DFT results

amorphous Al₂O₃/amorphous SiO₂ heterostructure, O vacancy with added 2 F (charge 0; 1.8 Å into the amorphous Al2O3 from the interface; nearest its centre are F at 1.1 Å, F at 1.6 Å and Al at 2.0 Å) in a stack; PBEsol on HSE06 geometries (remark: atoms' shifts narrowly missed their lab check; one small model of the interface; includes a wider rearrangement of the stack); initial-state Al 2p binding-energy shift caused by the defect (one atom 2.0 Å from the defect's centre) 0.41 eV; initial-state Al 2p binding-energy shift caused by the defect (one atom 2.2 Å from the defect's centre) 0.65 eV; initial-state O 1s binding-energy shift caused by the defect (one atom 2.5 Å from the defect's centre, the lower in value of 2 sorts there) 0.18 eV; initial-state O 1s binding-energy shift caused by the defect (mean over 2 atoms 2.5 Å from the defect's centre, the higher in value of 2 sorts there) 0.36 eV; initial-state Al 2p binding-energy shift caused by the defect (one atom 2.6 Å from the defect's centre) -0.08 eV; initial-state O 1s binding-energy shift caused by the defect (one atom 2.9 Å from the defect's centre) 0.43 eV